DFT results

r2SCAN predicts that orthorhombic Be4AlO4N (No. 44) has a modulus of rigidity of 142 GPa and a Young's modulus (Y) of 347 GPa.
G0W0 with spin-orbit coupling predicts that rhombohedral bismuth(III) oxide (No. 146) has a theoretical bandgap of 4.0 eV. When Bi2O3 (tetragonal) is measured, the band gap is 2.78 eV.